Compound  Symmetry  Case  Theory  Remark  Energy relative to the unstrained cell [meV/atom]  Shear stress [GPa]
hexagonal yttrium disilicide  P6/mmm, hexagonal  [1-100]–[11-20] shear strain: +3.38%  LDA  doubtful: the k-mesh, or the interpolation on it, may be too coarse  -1.987  -0.494